Simulation summary

According to DFT-PBEsol, a (010)-oriented MnP-type GeNi surface (thickness t = 8.6 Å) has a surface formation energy of 1.75 J m⁻².
According to PBE+D3, a (110)-oriented cubic intermetallic Li$_2$AuSn surface in F-43m (thickness t = 6.8 Å) (remark: doubtful: it includes the strain energy of another functional's geometry) has a surface formation energy of 1.11 J m⁻².